Q: What does r2SCAN+rVV10 give for Rb4PdC16Cl6 (Cm)?
A: The enthalpy of formation is -0.7 eV/atom.

Q: What does r2SCAN+rVV10 give for AcZnGe (actinium zinc germanide) (No. 187)?
A: The enthalpy of formation is -0.7 eV/atom.

Q: What does DFT-r2SCAN give for MnBe₄P (manganese beryllium phosphide) (No. 216)?
A: The enthalpy of formation is 0.0 eV/atom.

Q: What does DFT-PBE give for Cs₂AgAu intermetallic (No. 166)?
A: The enthalpy of formation is -0.1 eV/atom.

Q: What does DFT-PBE give for CrB-type SrGe (Cmcm)?
A: The enthalpy of formation is -0.6 eV/atom.

Q: What does DFT-PBE give for TlCr₅Te₆Se₂ (No. 12)?
A: The enthalpy of formation is -0.3 eV/atom.

Q: What does r2SCAN+U give for Rb2FeO4 (Pnma)?
A: The enthalpy of formation is -1.4 eV/atom.

Task: estimate the DFT-r2SCAN result for BaV2F7 (C2/c).
Answer: enthalpy of formation -3.5 eV/atom

Task: estimate the DFT-r2SCAN result for TcAsP₃ (No. 2).
Answer: enthalpy of formation -0.4 eV/atom

Q: What does DFT-r2SCAN give for Cs₂NaGaF₆ (cesium sodium gallium fluoride) (No. 12)?
A: The enthalpy of formation is -3.0 eV/atom.

Q: What does DFT-r2SCAN give for MoB2 (P63/mmc) (no spin)?
A: The enthalpy of formation is -0.3 eV/atom.
Measurements on MoB2 (hexagonal, P6/mmm) find a formation enthalpy of -96.2 kJ/mol (298 K).

Q: What does HSE06+D3 give for Li₂MgTh₂N₄ (lithium magnesium thorium nitride) (No. 166)?
A: The enthalpy of formation is -1.3 eV/atom.

Task: estimate the r2SCAN+rVV10 result for TlSi2BTe6 (P1).
Answer: enthalpy of formation -0.1 eV/atom

Q: What does PBE0 give for MgHfF6 (Fm-3m)?
A: The enthalpy of formation is -3.9 eV/atom.

Task: estimate the DFT-PBE result for NaAgTe (sodium silver telluride) (No. 62).
Answer: enthalpy of formation -0.6 eV/atom

Q: What does DFT-r2SCAN give for KIr₂B₂ (potassium iridium boride) (No. 139)?
A: The enthalpy of formation is -0.3 eV/atom.

Q: What does r2SCAN+U give for Ba₈Mn₁₃Pd₃O₄₀ (barium manganese palladium oxide) (No. 2)?
A: The enthalpy of formation is -2.1 eV/atom.

Task: estimate the r2SCAN+U result for BaTm2NiO5 (Immm).
Answer: enthalpy of formation -3.2 eV/atom

Q: What does DFT-r2SCAN give for Ca₂Pd₄GeSb (No. 31)?
A: The enthalpy of formation is -0.8 eV/atom.

Task: estimate the DFT-r2SCAN result for Zr₅CuP₃ (zirconium copper phosphide) (No. 38).
Answer: enthalpy of formation -1.1 eV/atom

Q: What does DFT-r2SCAN give for ThFe₂Be₂ intermetallic (No. 69)?
A: The enthalpy of formation is 0.1 eV/atom.

Task: estimate the r2SCAN+rVV10 result for CaPdCl₄ (calcium palladium chloride) (No. 113).
Answer: enthalpy of formation -1.7 eV/atom

Q: What does DFT-PBE give for cotunnite-type strontium dichloride?
A: The enthalpy of formation is -2.5 eV/atom.
Measurements on SrCl2 (Fm-3m) find a formation enthalpy of -828.4 kJ/mol (298 K).

Task: estimate the r2SCAN+U result for KSrCoF₆ (potassium strontium cobalt fluoride) (No. 12).
Answer: enthalpy of formation -3.1 eV/atom

Task: estimate the r2SCAN+rVV10 result for K₂ReI₂Cl₄ (No. 87).
Answer: enthalpy of formation -1.3 eV/atom

Task: estimate the r2SCAN+rVV10 result for Ac₅SbSe₄ (No. 12).
Answer: enthalpy of formation -2.0 eV/atom

Q: What does r2SCAN+U give for CrAsO₄ (chromic arsenate) (No. 113)?
A: The enthalpy of formation is -1.8 eV/atom.
As measured, CrAsO4 (phase not stated) has a formation enthalpy of -1062.1 kJ/mol (298.15 K).

Q: What does r2SCAN+U give for CoBO₃ (No. 20)?
A: The enthalpy of formation is -1.8 eV/atom.

Task: estimate the DFT-r2SCAN result for Ti₂TcIn intermetallic (No. 225).
Answer: enthalpy of formation -0.3 eV/atom

Q: What does DFT-PBE give for VMoC₂ (vanadium molybdenum carbide) (No. 166)?
A: The enthalpy of formation is -0.1 eV/atom.

Task: estimate the DFT-r2SCAN result for GeTa₂O₆ (No. 31).
Answer: enthalpy of formation -2.6 eV/atom

Q: What does r2SCAN+U give for Li3Mn2In3O8 (P-4m2)?
A: The enthalpy of formation is -2.0 eV/atom.